Relaxed structures from a DFT study of these cases:
- C on O's site with added H near the interface of amorphous HfO2 on amorphous In3GaZn2O8
- C on O's site near the interface of amorphous HfO2 on amorphous In3GaZn2O8

They can include metastable forms and reference structures, such as a clean host or a free molecule. Learned potentials proposed many of the starting structures, and made any amorphous part.

A periodic cell (CGa10HHf40In30O159Zn20, charge +5), relaxed in r2SCAN:
261
Lattice="11 0 0 0 11 0 0 0 26.6804" pbc="T T T"
In 1.738 9.237 0.3
O 4.37 5.706 0.37
O 5.091 10.978 0.527
Ga 0.841 4.069 0.758
O 3.483 8.233 0.757
O 10.515 5.376 0.921
In 9.631 1.821 0.952
Zn 5.035 1.858 1.058
O 0.437 7.753 1.154
O 6.975 5.291 1.44
Zn 6.915 7.38 1.441
O 7.438 9.623 1.492
O 8.87 7.331 1.604
In 9.617 9.395 1.807
O 0.562 2.605 1.919
O 0.698 10.187 1.927
In 1.848 0.937 2.032
O 1.934 5.016 2.031
In 4.843 9.489 1.976
In 3.641 6.481 2.128
Zn 7.207 0.409 2.205
In 8.867 5.259 2.308
O 3.541 2.147 2.381
Ga 0.732 6.43 2.437
O 9.23 0.411 2.487
O 6.359 2.252 2.496
Zn 5.877 4.113 2.459
O 9.11 3.197 2.715
O 5.381 7.596 2.774
O 3.127 10.397 2.971
Zn 2.989 3.752 3.297
O 2.115 7.285 3.376
O 4.547 4.998 3.514
O 5.798 10.686 3.528
O 10.513 5.849 3.688
In 1.542 9.219 3.72
Zn 4.298 0.889 3.758
Zn 7.745 2.376 3.863
In 10.923 3.418 3.924
O 10.27 9.084 3.906
O 0.694 1.279 4.22
O 7.893 5.67 4.196
In 9.973 0.13 4.516
In 5.757 6.604 4.624
In 9.243 7.377 4.649
O 1.801 3.753 4.848
O 8.018 0.673 4.907
O 7.278 8.073 5.01
In 6.639 9.949 5.294
O 3.603 1.462 5.415
O 6.988 3.088 5.529
O 9.694 3.612 5.608
Ga 8.029 4.649 5.762
O 3.855 6.922 5.794
O 1.828 9.267 5.792
In 1.59 1.524 6.116
In 2.562 5.275 6.073
O 6.256 5.447 6.252
O 4.747 9.753 6.426
O 10.684 0.192 6.547
Zn 5.38 3.542 6.543
O 9.896 8.034 6.533
Ga 3.349 8.518 6.506
Ga 4.274 0.513 6.836
In 7.627 1.503 6.821
Zn 0.265 9.335 6.939
O 3.717 4.043 7.245
O 0.833 5.602 7.157
O 7.44 10.444 7.188
O 8.742 5.375 7.4
O 5.602 1.607 7.465
In 10.47 4.029 7.578
O 2.692 0.531 7.77
Ga 9.106 7.121 7.849
O 0.769 2.387 7.918
Zn 6.407 6.079 8.002
O 8.96 2.38 8.091
O 2.766 8.24 8.335
In 10.287 0.742 8.562
O 6.328 4.159 8.639
Zn 1.234 6.685 8.662
O 7.483 7.622 8.653
O 0.431 9.818 8.937
In 6.845 9.678 8.954
In 4.354 4.4 9.239
Zn 2.07 2.189 9.318
O 10.364 7.135 9.261
In 2.6 10.157 9.332
Zn 5.437 1.405 9.443
O 2.636 5.495 9.54
O 5.237 6.484 9.642
O 4.87 10.486 9.578
In 7.977 3.534 9.669
O 8.866 10.151 9.662
O 9.987 4.293 9.836
O 3.939 2.491 9.892
Ga 10.232 8.908 10.144
O 7.166 1.678 10.195
In 3.501 7.395 10.168
O 10.151 1.342 10.584
O 2.183 0.618 10.696
Ga 9.721 5.966 10.768
In 6.869 7.177 10.803
O 7.899 5.375 11.025
O 1.49 7.174 10.965
O 1.505 3.094 11.097
O 6.531 9.194 11.087
In 8.364 0.465 11.299
O 9.038 7.723 11.262
O 3.381 9.087 11.436
In 1.848 5.083 11.471
Ga 4.98 10.139 11.574
Zn 0.614 0.365 11.722
In 10.535 3.083 11.775
O 10.945 9.529 11.835
In 3.412 2.054 11.928
O 3.813 4.213 12.004
O 10.729 5.243 12.223
O 5.245 0.887 12.281
O 8.407 2.858 12.505
O 5.599 6.539 12.653
In 1.556 8.328 12.691
Zn 7.44 5.518 13.025
O 10.809 1.422 13.114
In 9.274 8.662 13.113
O 8.252 10.553 13.148
C 7.572 3.538 13.192
Ga 4.2 5.465 13.206
O 2.498 6.365 13.451
O 2.584 0.99 13.563
O 5.194 9.817 13.611
O 10.882 7.561 13.844
O 6.675 2.903 13.85
O 7.782 7.329 13.877
Zn 5.922 8.044 13.925
O 1.129 3.805 13.956
Hf 6.213 0.533 14.239
Hf 0.342 5.624 14.299
Zn 3.367 10.386 14.333
Zn 9.682 0.576 14.544
O 2.336 8.721 14.643
Hf 1.146 1.936 14.709
O 4.274 5.222 15.025
O 5.026 1.873 15.292
O 9.606 5.294 15.261
O 0.396 10.857 15.342
O 7.953 0.662 15.386
O 10.287 2.307 15.537
Hf 3.148 7.088 15.522
H 7.625 2.353 15.555
Zn 8.117 6.564 15.622
O 4.99 7.904 15.651
Hf 5.529 3.882 15.873
O 1.425 6.008 16.001
O 5.811 10.675 16.137
O 2.377 2.286 16.29
O 3.039 10.625 16.278
O 7.473 2.882 16.366
O 6.694 5.422 16.421
Hf 9.455 3.744 16.574
Hf 1.261 9.749 16.711
Hf 4.27 0.997 16.998
O 7.703 7.904 16.98
Hf 5.85 8.906 17.21
Hf 7.819 0.83 17.398
O 2.575 7.884 17.363
O 10.787 8.167 17.368
O 4.513 3.487 17.459
O 0.2 4.141 17.588
O 9.509 10.662 17.674
Hf 2.103 3.291 17.965
Hf 0.912 6.531 17.961
O 8.71 4.787 18.119
O 9.239 2.114 18.225
O 5.994 1.282 18.32
Hf 7.062 5.995 18.394
Hf 9.063 8.754 18.379
O 5.348 7.406 18.473
O 4.533 9.97 18.483
O 7.254 9.996 18.495
O 1.264 10.687 18.47
O 3.378 1.811 18.732
O 2.272 5.15 18.832
O 0.904 2.156 19.142
Hf 10.505 0.565 19.276
O 6.028 4.762 19.386
Hf 10.116 3.709 19.516
O 8.341 7.187 19.513
Hf 3.694 8.178 19.492
Hf 5.247 2.97 19.551
O 10.734 5.867 19.562
O 1.548 7.667 19.727
O 10.07 9.447 19.985
Hf 5.936 10.729 20.082
Hf 2.504 0.673 20.196
O 6.849 2.387 20.542
O 9.84 1.965 20.709
O 8.691 4.51 20.675
O 3.662 6.603 20.749
O 4.537 1.031 20.774
Hf 1.577 5.735 20.791
O 2.712 9.7 20.756
O 5.089 9.066 20.912
O 0.621 0.171 21.037
O 0.494 3.987 21.096
O 4.282 3.689 21.184
Hf 9.31 6.338 21.202
Hf 0.707 9.058 21.263
O 7.408 10.625 21.355
O 2.291 1.918 21.778
O 0.147 6.971 21.904
Hf 7.543 3.459 22.029
O 8.059 7.603 22.122
Hf 0.29 2.11 22.178
Hf 4.452 5.492 22.311
O 6.453 5.175 22.411
O 2.298 5.619 22.636
Hf 4.168 2.146 22.723
Hf 3.922 9.116 22.668
Hf 8.229 9.517 22.705
O 10.246 9.385 22.812
O 1.986 8.553 22.853
O 4.198 0.02 23.141
O 8.898 5.33 23.063
O 6.224 2.344 23.254
O 8.962 2.584 23.28
O 4.849 7.364 23.305
O 4.072 4.035 23.672
O 0.61 0.66 23.754
Hf 7.29 6.569 23.845
O 0.482 3.247 23.85
Hf 1.381 6.87 23.922
O 7.295 8.627 24.291
O 8.638 10.908 24.271
O 3.236 1.823 24.599
Hf 9.757 4.196 24.578
Hf 7.538 1.681 24.705
Hf 10.52 10.233 24.741
O 6.146 0.169 24.93
O 10.955 5.893 24.937
O 3.766 9.169 24.878
O 5.777 5.777 25.019
O 2.826 6.289 25.116
Hf 4.139 0.095 25.297
Hf 1.201 1.873 25.314
O 0.606 8.487 25.271
O 8.061 3.493 25.484
O 8.444 6.225 25.498
Hf 3.874 4.287 25.645
Hf 4.517 7.356 25.64
Hf 7.289 9.87 26.098
O 10.858 0.544 26.234
O 10.613 3.102 26.206
O 9.303 9.132 26.235
O 5.326 3.113 26.337
O 2.185 3.483 26.324
Zn 6.773 4.646 26.323
Hf 10.05 7.103 26.388
O 2.396 0.284 26.53
O 6.058 8.273 26.583
O 7.928 0.942 26.665

A periodic cell (CGa10HHf40In30O159Zn20, charge +5), relaxed in r2SCAN:
261
Lattice="11 0 0 0 11 0 0 0 26.6804" pbc="T T T"
O 7.914 0.936 -0.002
In 1.734 9.228 0.285
O 4.373 5.696 0.372
O 5.081 10.977 0.529
Ga 0.843 4.057 0.754
O 3.473 8.225 0.766
In 9.638 1.812 0.939
O 10.523 5.372 0.934
Zn 5.027 1.856 1.04
O 0.431 7.753 1.164
O 6.974 5.287 1.449
Zn 6.92 7.383 1.435
O 7.44 9.608 1.488
O 8.872 7.322 1.635
In 9.623 9.388 1.798
O 0.564 2.597 1.923
O 0.706 10.182 1.931
In 1.861 0.931 1.998
O 1.939 5.005 2.032
In 4.846 9.481 1.968
In 3.641 6.477 2.125
Zn 7.206 0.409 2.16
In 8.866 5.247 2.31
O 3.541 2.148 2.377
Zn 5.851 4.111 2.439
Ga 0.73 6.415 2.432
O 9.236 0.404 2.474
O 6.345 2.252 2.487
O 9.118 3.192 2.738
O 5.383 7.588 2.776
O 3.134 10.398 2.976
Zn 2.979 3.744 3.294
O 2.114 7.262 3.391
O 4.543 4.994 3.53
O 5.808 10.685 3.518
Zn 4.309 0.89 3.745
O 10.525 5.822 3.696
In 1.557 9.206 3.71
Zn 7.726 2.375 3.838
In 10.924 3.423 3.935
O 10.282 9.081 3.909
O 0.697 1.299 4.233
O 7.917 5.655 4.223
In 9.992 0.13 4.491
In 5.777 6.591 4.614
In 9.251 7.374 4.628
O 8.027 0.66 4.87
O 1.807 3.754 4.868
O 7.287 8.064 5.007
In 6.641 9.937 5.28
O 3.634 1.487 5.41
O 7 3.097 5.525
O 9.715 3.603 5.668
Ga 8.05 4.645 5.795
O 3.896 6.936 5.811
O 1.827 9.251 5.793
In 2.599 5.295 6.047
In 1.617 1.534 6.107
O 6.287 5.457 6.269
O 4.752 9.762 6.411
O 10.68 0.185 6.543
O 9.893 7.988 6.533
Ga 3.356 8.528 6.513
Zn 5.398 3.545 6.572
In 7.658 1.489 6.75
Ga 4.295 0.52 6.823
Zn 0.249 9.317 6.921
O 0.889 5.642 7.16
O 7.445 10.441 7.188
O 3.737 4.084 7.263
O 5.636 1.611 7.458
O 8.749 5.317 7.492
In 10.559 4.071 7.582
O 2.711 0.539 7.756
O 0.78 2.391 7.92
Ga 9.106 7.101 7.868
Zn 6.306 6.156 7.987
O 8.881 2.297 8.182
O 2.792 8.248 8.35
In 10.358 0.735 8.562
O 6.303 4.174 8.652
Zn 1.262 6.712 8.685
O 7.488 7.619 8.659
O 0.447 9.818 8.931
In 6.88 9.68 8.974
H 7.822 1.533 9.287
In 4.336 4.427 9.273
O 10.385 7.171 9.257
In 2.622 10.171 9.331
Zn 5.383 1.398 9.413
Zn 2.061 2.217 9.357
In 8.05 3.802 9.574
O 2.633 5.519 9.608
O 4.894 10.496 9.561
O 5.236 6.501 9.652
O 8.883 10.213 9.703
O 10.075 4.349 9.816
O 3.951 2.513 9.9
O 7.252 1.632 10.086
In 3.503 7.419 10.212
Ga 10.256 8.949 10.169
O 10.241 1.386 10.566
O 2.203 0.643 10.677
Ga 9.806 6.038 10.788
In 6.88 7.183 10.826
O 7.972 5.429 11.02
O 1.471 7.204 10.994
O 1.548 3.125 11.119
O 6.516 9.176 11.069
O 9.077 7.774 11.269
In 8.543 0.527 11.403
O 3.393 9.121 11.437
In 1.89 5.108 11.569
Ga 5.006 10.158 11.586
Zn 0.722 0.388 11.828
In 10.584 3.109 11.797
O 10.964 9.573 11.872
In 3.456 2.062 11.952
O 3.878 4.203 12.027
O 5.303 0.919 12.216
O 10.738 5.26 12.236
O 8.382 2.869 12.318
O 5.648 6.533 12.648
In 1.559 8.326 12.734
Zn 7.482 5.508 13.048
O 10.718 1.413 13.127
C 7.608 3.506 13.131
In 9.289 8.688 13.141
O 8.184 10.529 13.123
Ga 4.271 5.444 13.249
O 2.564 6.358 13.435
O 2.511 0.947 13.502
O 5.209 9.852 13.609
O 6.811 2.838 13.856
O 1.105 3.798 13.897
O 7.801 7.34 13.862
O 10.879 7.539 13.864
Zn 5.935 8.061 13.922
Hf 6.278 0.534 14.272
Hf 0.284 5.593 14.35
Zn 3.378 10.398 14.353
Zn 9.694 0.602 14.681
Hf 1.124 1.947 14.718
O 2.357 8.71 14.656
O 4.357 5.218 15.056
O 4.974 1.868 15.179
O 9.551 5.247 15.247
O 7.98 0.444 15.421
O 0.415 10.868 15.356
Hf 3.173 7.053 15.527
O 10.306 2.355 15.565
Zn 8.159 6.613 15.62
O 4.99 7.933 15.632
Hf 5.669 3.784 15.853
O 1.426 5.983 15.988
O 5.778 10.735 16.17
O 2.363 2.328 16.256
O 3.025 10.666 16.284
O 6.818 5.37 16.373
O 7.373 2.756 16.501
Hf 9.207 3.672 16.573
Hf 1.279 9.739 16.725
Hf 4.254 1.081 16.964
O 7.681 7.909 16.976
Hf 5.823 8.928 17.222
O 2.557 7.87 17.348
Hf 7.744 0.872 17.372
O 4.595 3.376 17.401
O 10.766 8.159 17.359
O 0.132 4.15 17.572
O 9.465 10.678 17.699
Hf 1.993 3.298 17.944
Hf 0.871 6.51 17.95
O 8.727 4.812 18.148
O 9.229 2.124 18.223
O 5.914 1.222 18.364
Hf 7.052 5.999 18.365
O 5.322 7.381 18.435
Hf 9.034 8.771 18.373
O 4.491 9.918 18.504
O 7.21 9.969 18.509
O 1.24 10.679 18.475
O 3.319 1.84 18.717
O 2.251 5.133 18.814
O 0.847 2.151 19.135
Hf 10.46 0.569 19.277
O 6.008 4.755 19.339
Hf 5.222 2.962 19.519
Hf 10.093 3.714 19.486
O 8.313 7.186 19.507
Hf 3.675 8.155 19.482
O 10.72 5.871 19.57
O 1.535 7.653 19.715
O 10.047 9.428 19.991
Hf 5.903 10.708 20.076
Hf 2.481 0.665 20.173
O 6.825 2.385 20.523
O 9.803 1.964 20.714
O 8.681 4.512 20.688
O 3.644 6.572 20.74
O 4.501 1.019 20.765
Hf 1.562 5.725 20.785
O 2.689 9.69 20.754
O 5.065 9.033 20.917
O 0.599 0.168 21.032
O 0.486 3.977 21.082
O 4.28 3.68 21.178
Hf 9.291 6.343 21.188
Hf 0.69 9.053 21.252
O 7.372 10.622 21.364
O 2.273 1.911 21.765
O 0.134 6.964 21.905
Hf 7.524 3.442 22.007
O 8.037 7.602 22.12
Hf 0.274 2.108 22.155
Hf 4.442 5.475 22.298
O 6.446 5.165 22.407
O 2.285 5.607 22.635
Hf 4.151 2.133 22.702
Hf 3.902 9.106 22.657
Hf 8.208 9.515 22.701
O 10.226 9.383 22.81
O 1.966 8.546 22.855
O 4.194 0.006 23.139
O 8.895 5.344 23.076
O 6.209 2.332 23.252
O 8.936 2.582 23.284
O 4.823 7.353 23.31
O 0.595 0.652 23.747
O 4.059 4.022 23.666
O 0.464 3.238 23.842
Hf 7.285 6.56 23.839
Hf 1.37 6.858 23.912
O 7.283 8.618 24.296
O 8.621 10.9 24.282
O 3.221 1.808 24.587
Hf 9.745 4.187 24.568
Hf 7.52 1.684 24.704
Hf 10.51 10.226 24.729
O 6.138 0.162 24.934
O 10.946 5.885 24.942
O 3.745 9.163 24.885
O 5.77 5.771 25.016
O 2.814 6.28 25.123
Hf 4.132 0.088 25.287
Hf 1.192 1.87 25.295
O 0.593 8.477 25.272
O 8.062 3.485 25.501
O 8.429 6.228 25.517
Hf 3.87 4.283 25.635
Hf 4.507 7.349 25.628
Hf 7.285 9.859 26.089
O 10.855 0.538 26.228
O 10.613 3.103 26.207
O 9.3 9.12 26.239
O 5.328 3.11 26.325
O 2.187 3.471 26.321
Zn 6.774 4.654 26.321
Hf 10.049 7.093 26.386
O 2.393 0.278 26.532
O 6.04 8.272 26.589

A periodic cell (CGa10HHf40In30O159Zn20, charge +5), relaxed in r2SCAN:
261
Lattice="11 0 0 0 11 0 0 0 26.6804" pbc="T T T"
O 7.914 0.938 -0.001
In 1.734 9.233 0.295
O 4.369 5.699 0.374
O 5.081 10.982 0.533
Ga 0.84 4.066 0.76
O 3.474 8.227 0.764
In 9.632 1.82 0.944
O 10.517 5.377 0.933
Zn 5.015 1.865 1.041
O 0.429 7.755 1.163
O 6.967 5.29 1.444
Zn 6.911 7.382 1.442
O 7.434 9.61 1.489
O 8.866 7.326 1.622
In 9.613 9.393 1.8
O 0.554 2.607 1.926
O 0.694 10.186 1.93
In 1.844 0.937 2.014
O 1.931 5.013 2.039
In 4.841 9.482 1.97
In 3.635 6.478 2.129
Zn 7.195 0.415 2.15
In 8.858 5.254 2.305
O 3.527 2.156 2.371
Zn 5.857 4.114 2.448
Ga 0.722 6.423 2.44
O 9.222 0.41 2.479
O 6.33 2.249 2.493
O 9.1 3.195 2.724
O 5.376 7.591 2.786
O 3.127 10.399 2.966
Zn 2.972 3.751 3.3
O 2.107 7.277 3.384
O 4.538 4.991 3.526
O 5.803 10.686 3.519
Zn 4.308 0.898 3.726
O 10.511 5.828 3.699
In 1.546 9.217 3.711
Zn 7.726 2.357 3.84
In 10.903 3.421 3.933
O 10.266 9.079 3.904
O 0.683 1.286 4.216
O 7.89 5.668 4.202
In 9.975 0.125 4.498
In 5.75 6.593 4.631
In 9.236 7.374 4.642
O 8.021 0.663 4.896
O 1.789 3.74 4.867
O 7.27 8.059 5.04
In 6.641 9.945 5.279
O 3.592 1.47 5.384
O 6.981 3.083 5.509
O 9.681 3.58 5.646
Ga 8.025 4.639 5.758
O 3.846 6.904 5.808
O 1.833 9.271 5.789
In 1.584 1.556 6.097
In 2.549 5.264 6.089
O 6.245 5.425 6.261
O 4.742 9.744 6.414
O 10.676 0.197 6.542
Zn 5.361 3.539 6.511
O 9.905 8.031 6.527
Ga 3.346 8.508 6.503
Ga 4.26 0.501 6.783
In 7.657 1.509 6.788
Zn 0.265 9.342 6.927
O 0.828 5.589 7.185
O 7.429 10.452 7.185
O 3.709 4.027 7.263
O 5.606 1.601 7.391
O 8.728 5.38 7.396
In 10.443 4.031 7.617
O 2.706 0.559 7.768
Ga 9.122 7.12 7.845
O 0.754 2.391 7.91
Zn 6.446 6.045 8.013
O 8.901 2.339 8.173
O 2.78 8.254 8.341
In 10.311 0.742 8.559
O 6.336 4.128 8.676
Zn 1.245 6.683 8.678
O 7.501 7.611 8.66
In 6.864 9.657 8.943
O 0.441 9.82 8.937
Zn 5.43 1.42 9.305
Zn 2.096 2.207 9.274
In 4.358 4.414 9.253
O 10.375 7.136 9.262
In 2.609 10.171 9.327
O 2.647 5.514 9.569
O 5.249 6.485 9.636
O 4.898 10.515 9.59
O 8.881 10.166 9.652
In 7.963 3.52 9.753
O 9.969 4.297 9.839
O 3.963 2.49 9.902
Ga 10.248 8.903 10.148
In 3.519 7.41 10.174
O 7.031 1.711 10.416
O 10.183 1.377 10.578
O 2.169 0.644 10.675
Ga 9.723 5.971 10.774
In 6.875 7.161 10.815
O 1.505 7.218 10.971
O 1.519 3.149 11.053
O 7.906 5.373 11.061
O 6.546 9.18 11.066
In 8.453 0.466 11.293
O 9.047 7.734 11.262
O 3.4 9.116 11.424
In 1.869 5.134 11.521
H 5.947 1.461 11.588
Ga 5.009 10.11 11.557
Zn 0.631 0.357 11.739
In 10.586 3.099 11.821
O 10.945 9.534 11.845
In 3.304 2.125 11.915
O 3.846 4.226 12.009
O 5.312 0.983 12.207
O 10.745 5.268 12.215
O 8.464 2.904 12.48
O 5.614 6.564 12.65
In 1.558 8.322 12.724
O 10.807 1.399 13.125
Zn 7.45 5.529 13.07
In 9.279 8.681 13.121
O 8.219 10.567 13.114
C 7.631 3.538 13.217
Ga 4.248 5.453 13.244
O 2.537 6.355 13.443
O 2.603 1.002 13.534
O 5.229 9.921 13.562
O 6.784 2.851 13.88
O 1.118 3.792 13.882
O 7.784 7.366 13.875
O 10.879 7.545 13.857
Zn 5.923 8.093 13.911
Hf 0.309 5.598 14.332
Hf 6.346 0.538 14.359
Zn 3.394 10.415 14.364
Zn 9.719 0.609 14.627
O 2.383 8.723 14.629
Hf 1.153 1.942 14.728
O 4.365 5.227 15.052
O 5.005 1.859 15.213
O 9.577 5.26 15.249
O 0.444 10.885 15.365
O 8.038 0.412 15.458
O 10.316 2.359 15.544
Hf 3.18 7.068 15.522
Zn 8.176 6.616 15.619
O 4.997 7.964 15.622
Hf 5.683 3.794 15.859
O 1.436 5.994 15.984
O 5.803 10.724 16.173
O 2.388 2.328 16.275
O 3.047 10.662 16.293
O 6.83 5.375 16.379
O 7.401 2.752 16.495
Hf 9.238 3.679 16.565
Hf 1.29 9.752 16.742
Hf 4.267 1.081 16.985
O 7.7 7.906 16.986
Hf 5.846 8.918 17.232
O 2.567 7.883 17.34
Hf 7.783 0.887 17.405
O 4.614 3.384 17.412
O 10.783 8.172 17.365
O 0.153 4.146 17.572
O 9.495 10.685 17.723
Hf 0.887 6.518 17.948
Hf 2.016 3.304 17.957
O 8.747 4.817 18.144
O 9.255 2.134 18.232
O 5.938 1.226 18.369
Hf 7.077 5.998 18.372
O 5.333 7.379 18.435
Hf 9.053 8.776 18.384
O 4.514 9.923 18.506
O 7.232 9.974 18.512
O 1.264 10.688 18.489
O 3.34 1.845 18.732
O 2.267 5.145 18.814
O 0.869 2.158 19.148
Hf 10.484 0.575 19.297
O 6.028 4.762 19.348
Hf 5.242 2.97 19.528
Hf 10.112 3.724 19.49
O 8.329 7.192 19.514
Hf 3.691 8.162 19.491
O 10.736 5.879 19.568
O 1.553 7.662 19.715
O 10.066 9.43 20.003
Hf 5.919 10.713 20.083
Hf 2.5 0.673 20.19
O 6.847 2.39 20.527
O 9.821 1.973 20.723
O 8.693 4.519 20.683
O 3.66 6.578 20.742
O 4.521 1.023 20.775
Hf 1.577 5.736 20.786
O 2.707 9.695 20.761
O 5.081 9.038 20.922
O 0.617 0.173 21.047
O 0.5 3.989 21.086
O 4.294 3.685 21.181
Hf 9.305 6.347 21.194
Hf 0.706 9.058 21.262
O 7.392 10.626 21.363
O 2.287 1.922 21.774
O 0.148 6.971 21.906
Hf 7.543 3.451 22.013
O 8.051 7.604 22.125
Hf 0.288 2.119 22.168
Hf 4.452 5.481 22.305
O 6.455 5.17 22.41
O 2.295 5.616 22.636
Hf 4.165 2.141 22.713
Hf 3.915 9.112 22.666
Hf 8.222 9.518 22.705
O 10.239 9.387 22.817
O 1.98 8.55 22.861
O 4.197 0.014 23.144
O 8.901 5.341 23.072
O 6.221 2.339 23.252
O 8.948 2.587 23.291
O 4.836 7.357 23.312
O 4.066 4.028 23.669
O 0.602 0.662 23.754
O 0.474 3.25 23.849
Hf 7.289 6.564 23.841
Hf 1.376 6.864 23.916
O 7.29 8.623 24.296
O 8.628 10.905 24.282
O 3.229 1.819 24.596
Hf 9.749 4.194 24.576
Hf 7.527 1.685 24.707
Hf 10.516 10.233 24.737
O 6.141 0.166 24.935
O 10.951 5.892 24.944
O 3.757 9.166 24.885
O 5.774 5.774 25.019
O 2.818 6.282 25.122
Hf 4.134 0.093 25.294
Hf 1.196 1.875 25.306
O 0.599 8.484 25.275
O 8.065 3.486 25.504
O 8.437 6.223 25.509
Hf 3.869 4.285 25.64
Hf 4.51 7.35 25.633
Hf 7.286 9.86 26.09
O 10.854 0.546 26.235
O 10.615 3.106 26.209
O 9.301 9.127 26.238
O 5.328 3.111 26.324
O 2.186 3.478 26.33
Zn 6.772 4.651 26.321
Hf 10.049 7.1 26.388
O 2.391 0.281 26.532
O 6.045 8.272 26.588
